Formula & Symmetry & System & experimental value & Functional & Calculated E$_g$ [eV] \\
\hline
monoclinic AlGaBi$_2$S$_4$ & C2/m & - & - & HSE06 & 0.00 \\
tetragonal WSi & P4/nmm & (100) surface, 11.0 Å film & - & HSE06 & 0.00 \\
monoclinic Ba$_4$Bi$_2$S & C2/m & (110) surface, 8.9 Å film & - & TASK & 2.10 \\
RuNi2Cu & P-6m2 & - & - & GGA-PBEsol & 0.00 \\
LaAuGe & - & (11-20) film, about 9 Å thick (on the ordered crystal's own axes) & - & HISS & 0.00 \\
LaIrZn & - & film with its surfaces parallel to the (11-20) planes, about 11 Å thick & - & HSE03 & 0.00 \\
monoclinic Sr$_3$RhC$_3$P$_2$N & Pm & - & - & HSE06 & 0.50 \\
monoclinic Y$_3$Co$_2$Sn$_3$ & C2/m & (010) surface, 4.3 Å film & - & HSE06 & 0.00 \\
trigonal HgMg$_2$S$_2$Te & P3m1 & - & - & B3PW91 & 1.34 \\
Fe$_3$Ga & - & film with its surfaces parallel to the (10-10) planes, about 13 Å thick & - & HSEsol & 0.00 \\
monoclinic TlHClBr & Cm & (010) surface, 7.5 Å film & - & optB88-vdW & 3.31 \\
tetragonal Nb$_2$Co$_5$Ir & I4/mmm & - & - & HSE06 & 0.00 \\
Nb4N5 & I4/m & (100) surface, 10.2 Å film & - & HISS+SOC & 0.00 \\
In4GaP5 & I-4m2 & (100) surface, 6.1 Å film & bulk Ga0.2In0.8P (alloy, F-43m): band gap = 1.54 eV (single crystal, 300 K, direct, absorption) & HSEsol & 1.05 \\
monoclinic La$_4$AgZn$_2$Al & C2/m & - & - & HSE06 & 0.00 \\
trigonal Sc$_2$ZrN$_3$ & P-3m1 & - & - & HSE06 & 0.00 \\